DFT results

tetragonal WHf₂C₃ (I4/mmm, No. 139) by r2SCAN -> density of states within about 0.2 eV of the Fermi level 0.331 states/eV per atom